Simulation summary

| compound | space group | case | theory | remark | γ_surf [J m-2] |
|---|---|---|---|---|---|
| Zr₃AuS (131) | Cmcm | - | r2SCAN+rVV10 | - | 1.69 |
| Hf₇SiO₁₆ (110) | Pc | - | r2SCAN | - | 1.29 |
| ZnAlAsSe (010) | Pmm2 | - | r2SCAN | - | 0.57 |
| beta-Ag₂MoO₄ (110) | - | - | r2SCAN | - | 0.47 |
| CeB₄ (211) | P4/mbm | - | r2SCAN | - | 2.11 |
| ThTiO₄ (100) | I4₁/amd | - | r2SCAN+rVV10 | - | 0.92 |
| TiGe₂ (112̄1) | P6₂22 | - | r2SCAN | - | 1.35 |
| CaNi₂O₃(O₂) | Pmmn | (011) surface plane | r2SCAN | - | 0.78 |
| Na₂HgSiTe₄ (100) | C2 | - | r2SCAN+rVV10 | - | 0.27 |
| Zr₄AuIn₃ (111) | P4/mmm | - | r2SCAN | - | 1.46 |
| Y15ScAu16 | Fm-3m | (211) surface | r2SCAN | - | 1.13 |
| Ba₈Sr₈Ti₁₅SnO₄₈ (110) | Imm2 | - | r2SCAN | - | 1.15 |
| Gd₃CuO₆ (110) | Cmc2₁ | - | r2SCAN+U | - | 1.13 |
| TiMoN₂ (101̄0) | P6₃/mmc | - | r2SCAN | - | 1.28 |
| Rb₂Pb₂Te₃ (301) | I2₁3 | - | r2SCAN+rVV10 | perhaps lowered by a distortion | 0.33 |
| MnBe2 | P63/mmc | (11-21) surface | r2SCAN | - | 2.81 |